Calculated properties

r²SCAN+rVV10 run on silanol-terminated SiO2(101) in the α-cristobalite structure, α_OH = 4.9 OH/nm² (single silanols only), reaction B-O-H* + Hf(NMe2)4 → B-O-Hf(NMe2)3* + HNMe2 (next cycle's ligand exchange; following O-H* + BCl3 → O-BCl2* + HCl and then O-BCl2* + H2O → O-BCl(OH)* + HCl and then O-BCl(OH)* + H2O → O-B(OH)2* + HCl; the grafted B is bonded to one O of the surface), in-plane supercell area 1.63 nm² finished: bond distance of the new Hf-O bond in the product state = 2.01 Å
r²SCAN+rVV10 run on m-HfO2(001) surface hydroxylated with 7.6 bridge-bonded OH per nm², reaction O-H* + (O)2HfCl2* → (O)3HfCl* + HCl (later ligand exchange; following O-H* + HfCl4 → O-HfCl3* + HCl and then O-H* + O-HfCl3* → (O)2HfCl2* + HCl; the grafted Hf is bonded to three O of the surface; one surface proton has also moved), in-plane supercell area 1.06 nm² (remark: may be largely strain) finished: bond distance of the new Hf-O bond in the product state = 1.95 Å